Calculated properties

## InAsTe₃ (P2₁/m)
r2SCAN+rVV10 results
remark: without scattering by electrons
b-axis lattice thermal conductivity at room temperature from the Boltzmann transport equation with r2SCAN: 1.60 W/m·K
c-axis κ_lat at room temperature from first-principles Boltzmann transport (r²SCAN): 0.48 W/m·K
lattice thermal conductivity along the most conductive direction at room temperature (dispersion-corrected r2SCAN): 1.6 W/m·K

## TiVC2 (R-3m)
DFT-PBEsol results
volume per atom: 9 Å^3/atom

## Ba₂Pd (Pnma)
DFT-PBEsol results
ρ: 6.02 g/cm3
energy above the lowest-energy combination of other phases: 55 meV per atom
DOS(EF): 0.81 per eV per atom

## Ta₄SiB (P4/mcc), (111) surface plane
DFT-r2SCAN results
electron work function: 3.9 eV

## Rb₂Ag₂Zn (Immm), spin-orbit: if heavy
anisotropic Eliashberg theory in r2SCAN results
anisotropic Eliashberg Tc with the r2SCAN functional (incl. SOC correction, if any): 0.4 K

## Cd₅TeS₄ (I4̄m2)
strained cells' levels (r2SCAN, without spin-orbit coupling) results
deformation potential constant E1 for electrons: 4.0 eV

## Sr₇Pb₃N₂ (Cmmm)
DFT-r2SCAN results
volume per atom: 30 Å^3/atom

## CdZn₂O₃ (Cc)
DFT-HSE06 results
calculated minimum vertical gap between the valence and conduction bands: 1.73 eV
ρ: 6.09 g/cm3
energy above the lowest-energy combination of other phases: 31 meV per atom

## TaNbW₂S₈ (Pmm2)
DFT-HSE06 results
E_form: -1.0 eV per atom

## Pu₂Ga₃Al (P6₃/mmc)
DFT-r2SCAN results
E_form: -0.5 eV per atom

## Nd₃B₂N₃ (Cmmm)
DFT-r2SCAN results
remark: 4f moments left out
magnetic moment: 0.0 Bohr magnetons per atom

## BaGe₂ (barium digermanide) (Pnma), temperature: 600, bands: hse06, carriers: holes, doping: 19
AMSET without the carriers' screening of phonons (r2SCAN's bands fitted to HSE06's, with spin-orbit coupling) results
Seebeck coefficient calculated with AMSET at 600 K and a hole concentration of 10¹⁹ cm⁻³: 338 μV/K
p-type PF_max (AMSET, 600 K): 5.9 μW/(cm K²)
p-type PF_max (AMSET, best axis, 600 K): 10.8 μW/(cm K²)
p-type power factor anisotropy at 600 K (AMSET, best-axis peak over worst-axis value at the same doping): 3.7
maximum p-type thermoelectric figure of merit at 600 K (assumed κL): 0.31

## BiGaTeO₆ (P3̄1c)
DFT-r2SCAN results
clamped-ion dielectric permittivity ε(∞): 4.66
lowest optical phonon frequency at Γ: 76 cm-1
highest optical phonon frequency for q → 0 including the nonanalytic term: 721 cm-1
lowest polar phonon frequency: 101 cm-1
Δn(0): 0.7

## SrInCl₃ (Cmcm)
rev-vdW-DF2 results
E_form: -2.0 eV per atom

## xenotime-type gadolinium arsenate
DFT-HSE06 results
remark: the magnetic order is undecided
max. atomic moment: 6.89 Bohr magnetons
magnetisation μ0M: 0.00 T
min(E_non-FM) − EFM: 0.0 meV per magnetic atom

## In₂(CN₂)₃ (R3̄c)
DFT-HSE06 results
calculated energy gap: 3.4 eV

## TiSn₃O₈ (Immm)
DFT-HSE06 results
calculated minimum vertical gap between the valence and conduction bands: 3.83 eV
ρ: 6.35 g/cm3
energy above the lowest-energy combination of other phases: 32 meV per atom

## Ac2Be2O5 (C2/c)
DFT-HSE06 results
calculated minimum vertical gap between the valence and conduction bands: 5.88 eV
calculated band-gap energy (incl. SOC): 5.85 eV
ρ: 8.38 g/cm3
energy above the lowest-energy combination of other phases: 8 meV per atom

## Bi2ScS4Cl (C2/m)
Boltzmann equation in r2SCAN+rVV10 results
relative coherence contribution to the lattice thermal conductivity at room temperature (BTE, r2SCAN): 11.82 %
average frequency-normalised phonon linewidth at room temperature (Boltzmann transport, r2SCAN): 3.45 %
average κL at room temperature (BTE, r2SCAN): 1.68 W/m·K

## La₃Au₄Si₄ (Immm)
r2SCAN+rVV10 results
bulk modulus B: 109 GPa

## Th3N4 (R-3m)
HSE06+D3 results
magnetic moment: 0.0 Bohr magnetons per atom

## BaSrTi₂O₆ (BST50) (P4/mmm)
r2SCANh results
E_form: -3.5 eV per atom

## HfSnO4 (Cmmm)
DFT-r2SCAN results
ρ: 8.09 g/cm3
energy above the lowest-energy combination of other phases: 26 meV per atom
atomisation energy per atom: 6.31 eV per atom

## BiSbTe₂S (R3m)
DFT-HSE06 results
conduction-band DOS effective mass from HSE06: 0.44 m₀
electron complexity factor (HSE06): 3.6
effective mass m* of electrons along the axis of smallest mass from the HSE06 hybrid functional: 0.14 m₀
largest principal electron effective mass (HSE06): 0.75 m₀
smallest HSE06 direct gap between the first and second conduction bands near the band edge: 0.71 eV
assured electron complexity factor (HSE06): 3.6